First-principles data

We ran r²SCAN+rVV10 on AlCl3 adsorbed on fluorinated anatase TiO2(001), with 4.7 terminal F per nm² (coverage 0.78 per nm², intact) (remark: the real surface's reconstruction is left out) and found that its E_def(surface) is 3.69 eV, its deformation energy of the adsorbate is 3.09 eV, its adsorbate-slab interaction energy, excluding deformation energies is -8.75 eV, its dispersion component of the adsorption energy from the nonlocal correlation functional is -0.52 eV, its change in zero-point vibrational energy on adsorption is 0.04 eV and its highest-frequency harmonic mode of the adsorbate is 592 1/cm.